Simulation summary

Co2PtMn (Pmmm) was studied in DFT (PBEsol) (remark: not the ground state), where its frequency of the lowest Γ-point optical mode (negative values denote imaginary frequencies) equals 131.8 cm⁻¹.